1. α-PbO2-type SnO2 (space group Pbcn), Au substituting for Sn, 25% Au: WC (remark: doubtful: the moment doesn't fit the electron count, so bands are partly filled on this k-mesh) total spin moment m_s of the cell 0.718 μ_B, largest single-site spin moment (m_max) 0.273 μ_B
2. hexagonal lithium cadmium borate, neutral V_Cd defect, cell size N_atoms = 36: PBEsol+D3 (remark: doubtful: the moment doesn't fit the electron count, so bands are partly filled on this k-mesh) total spin moment m_s of the cell 1.82 μ_B, largest single-site spin moment (m_max) 0.495 μ_B
3. YTaO₄ (yttrium orthotantalate) (space group #31), neutral V_Y defect, cell size N_atoms = 24: PBEsol total spin moment m_s of the cell 3 μ_B, largest single-site spin moment (m_max) 0.768 μ_B
4. EuI₂ (europous iodide) (space group #14), Cl_I defect (4-fold site), substitution level 1/16: PBEsol total spin moment m_s of the cell 56 μ_B, largest single-site spin moment (m_max) 6.938 μ_B
5. InAl₃AsSb₃ (space group #6), neutral V_Sb defect (next to 2 Al and 2 In), cell size N_atoms = 32: PBEsol (remark: doubtful) total spin moment m_s of the cell 0.143 μ_B, largest single-site spin moment (m_max) 0.015 μ_B
6. CaMg₆VO₈ (space group #123), neutral vanadium on the magnesium site (site 2 of 3), cell size N_atoms = 32: r²SCAN+D3(BJ)-ATM total spin moment m_s of the cell 9 μ_B, largest single-site spin moment (m_max) 2.379 μ_B
7. In₄GaAs₃Sb₂ (space group #8), neutral V_Sb defect (next to 1 Ga and 3 In), cell size N_atoms = 30: LDA (remark: doubtful: the moment doesn't fit the electron count, so bands are partly filled on this k-mesh) total spin moment m_s of the cell 0.587 μ_B, largest single-site spin moment (m_max) 0.098 μ_B
8. Sc2In3AlN6 (space group Pmm2), neutral Sc vacancy (site 2 of 2), 48-atom cell: PBEsol (remark: doubtful: the moment doesn't fit the electron count, so bands are partly filled on this k-mesh) total spin moment m_s of the cell 0.802 μ_B, largest single-site spin moment (m_max) 0.110 μ_B
9. CsTlCl2 (space group R3m), Cd substituting for Tl, 25% Cd: HLE16 total spin moment m_s of the cell 1 μ_B, largest single-site spin moment (m_max) 0.399 μ_B
10. TlGaF₆ (space group #148), neutral V_Ga defect, cell size N_atoms = 32: r²SCAN+rVV10 total spin moment m_s of the cell 3 μ_B, largest single-site spin moment (m_max) 0.525 μ_B
11. WO₃ (tungstia) (space group #113), Sc_W defect, substitution level 1/8: r2SCAN total spin moment m_s of the cell 3 μ_B, largest single-site spin moment (m_max) 0.968 μ_B
12. wadsleyite (Mg2SiO4) (space group Imma), Fe substituting for Mg (site 2 of 3), 1 in 16: r²SCAN+rVV10 total spin moment m_s of the cell 4 μ_B, largest single-site spin moment (m_max) 3.482 μ_B
13. stannite CuMn₂InSe₄, Cr_Mn defect, substitution level 1/8: r²SCAN+rVV10 total spin moment m_s of the cell 1 μ_B, largest single-site spin moment (m_max) 4.340 μ_B
14. SnTi3O7 (space group P21/m), Tl substituting for Sn, 1 in 4: r²SCAN+rVV10 total spin moment m_s of the cell 1 μ_B, largest single-site spin moment (m_max) 0.166 μ_B
15. InGa₄AsSb₄ (space group #8), neutral V_Ga defect (site 2 of 4), cell size N_atoms = 30: r2SCAN (remark: doubtful) total spin moment m_s of the cell 0.429 μ_B, largest single-site spin moment (m_max) 0.048 μ_B
16. KBr₂Cl (space group #8), Te_Br defect (3-fold site), substitution level 1/16: PBEsol total spin moment m_s of the cell 1 μ_B, largest single-site spin moment (m_max) 0.327 μ_B